Relaxed structures from a DFT study of the recoil ejection of HfBr2 from the surface of initially bare monoclinic HfO2(-111), then modified (O replaced by 2 Br: 5.3 per nm²)

They can include metastable forms, forms that only their symmetry keeps from distorting, and reference structures, such as a clean host or a free molecule. Many lattices were held, and may come from another functional. Learned potentials proposed many of the starting structures, and made any amorphous part.

A slab (14 Br, 36 Hf and 65 O atoms), relaxed in r2SCAN with the first 36 atoms held:
115
Lattice="11.8704 0 0 -4.9449 11.0328 0 0 0 27.1" pbc="T T F"
O 7.925 3.174 2
O 2.319 6.852 2
O -3.286 10.529 2
O 10.59 0.415 2.448
O 4.985 4.093 2.448
O -0.62 7.771 2.448
O 4.385 0.5 2.553
O -1.22 4.177 2.553
O 5.045 7.855 2.553
O 8.164 0.628 2.949
Hf 9.442 2.306 2.904
O 2.559 4.306 2.949
Hf 3.837 5.984 2.904
O -3.046 7.983 2.949
Hf -1.768 9.662 2.904
O 1.771 1.988 3.136
O 8.036 5.665 3.136
O 2.431 9.343 3.136
Hf 3.791 2.556 3.16
Hf -1.815 6.234 3.16
Hf 4.451 9.911 3.16
Hf 6.25 0.095 3.445
Hf 0.579 0.316 3.425
Hf 0.645 3.773 3.445
Hf 6.844 3.994 3.425
Hf 6.91 7.45 3.445
Hf 1.239 7.671 3.425
O 5.826 2.099 3.943
O 0.221 5.776 3.943
O 6.486 9.454 3.943
O -0.571 2.208 4.154
O 5.695 5.886 4.154
O 0.089 9.564 4.154
O 8.513 3.061 4.492
O 2.908 6.738 4.492
O -2.697 10.416 4.492
O 3.725 2.94 5.08
O -1.866 6.596 5.126
O 4.393 10.24 5.131
O 6.673 0.106 5.489
O 0.995 3.876 5.505
O 7.299 7.526 5.501
O 0.23 0.295 5.731
O 0.899 7.646 5.692
O 6.509 3.969 5.758
O 4.201 0.392 6.034
Hf -0.132 5.709 6.035
Hf 5.449 2.023 6.066
Hf 6.172 9.406 6.054
O 4.883 7.799 6.249
Hf 0.374 9.611 6.182
Hf -0.28 2.293 6.282
O -1.412 4.117 6.289
Hf 5.98 5.949 6.276
Hf 8.504 3.485 6.471
Hf 2.942 7.181 6.465
Hf -2.672 10.918 6.474
O 9.651 1.695 6.574
O 4.067 5.388 6.586
O -1.516 9.072 6.639
Hf 8.426 0.087 6.737
Hf -2.801 7.498 6.739
Hf 2.878 3.735 6.787
O 1.731 1.885 7.006
O 8.05 5.534 7.055
O 1.62 5.664 7.244
O 2.362 9.152 7.151
O 7.251 1.886 7.25
O -3.957 9.289 7.251
O 4.394 2.736 7.504
O -1.112 6.59 7.624
O 5.204 10.272 7.621
O -0.217 2.722 8.392
O 6.055 6.438 8.367
O 2.404 0.018 8.543
O 8.673 3.608 8.668
O 3.303 7.167 8.658
Br 0.339 10.786 8.741
O -3.177 7.424 8.837
O 2.339 3.731 8.871
O 3.207 10.983 8.858
Hf 1.53 1.779 9.136
Hf 7.798 5.491 9.122
Hf 1.854 5.632 9.304
Hf 2.256 9.004 9.258
Hf 7.702 1.85 9.415
O 0.851 7.56 9.419
Hf -3.557 9.498 9.415
O 0.223 0.25 9.615
Hf -1.146 6.978 9.648
O 6.375 8.879 9.673
Hf 5.207 10.679 9.693
Br 5.87 3.737 9.819
O 0.021 5.174 9.765
Hf 5.08 7.374 9.835
O 9.664 1.686 9.911
Hf -1.343 3.571 9.863
O -2.354 5.386 10.137
O -1.685 8.931 10.211
O 3.99 9.028 10.231
O 7.203 1.396 11.232
Br 3.551 1.166 11.273
Br 0.574 2.727 11.523
Br 3.321 5.917 11.489
Br 6.828 6.45 11.572
Br 1.448 9.542 11.853
Hf -1.204 9.659 12.076
Br -3.779 9.653 12.252
Br 4.952 11 12.448
Br -0.928 7.042 12.473
Br 9.355 3.65 12.673
Hf 7.754 1.672 13.03
Br 5.881 3.174 13.715
Br -1.005 10.186 14.5
Br 7.613 0.249 15.098
